First-principles data

compound, space group, case, functional, remark, result
"bare NiSi(010), in the setting Pnma, whose b is the shortest axis", -, "surface Si atom (bonded to 4 Ni and Si, and to O of the adsorbate; level with the adsorbate-free surface's top heavy atom) beside intact adsorbed tBuOH, coverage 0.89 per nm²", PBEsol ΔSCF on r²SCAN+rVV10 geometries, "its lab check passed, but had no case like this; the thin slab distorts; the surface is metastable, as it has a lower form", "E_B(Si 2p3/2) (E_F = 0, calibrated to one experimental line) 100.20 eV; ΔE_B(Si 2p3/2) relative to the substrate line 0.44 eV"
α-quartz GeO₂, "P3₁21, no. 152", "substitutional Al on the Ge site neighboring interstitial H, charge 0, C1 symmetry, local vibrational mode: the 3rd highest of 6, in a phonon gap", r2SCAN meta-GGA, -, normalised kinetic energy distribution (KED) weight of the Ge atom contributing less to the mode out of 2 nearby 0.02; tilt of the defect H atom's oscillation direction away from the c-axis 49 degrees
GaAs (gallium arsenide), -, "substitutional B on the Ga site neighboring interstitial H, charge +1, Cs symmetry, local vibrational mode: the 6th highest of 6, a bend or wag of H across its bonds to As and Ga", r2SCAN meta-GGA, the structure may be metastable in r2SCAN, "H→D isotope shift of the defect's harmonic vibrational frequency -100.5 1/cm; ν(H)/ν(D) (harmonic, H → D at the defect) 1.321"
one additional H atom incorporated in an amorphous W₂C matrix, -, "averaged over supercells, no ZPE correction", RPBE on rescaled r²SCAN geometries, not checked against measurements; for H in metallic glasses such barriers are mostly above the measured ones; a learned potential made the glass, E_a for permeation from H₂(g) per atom 0.93 eV; E_a for diffusion 0.86 eV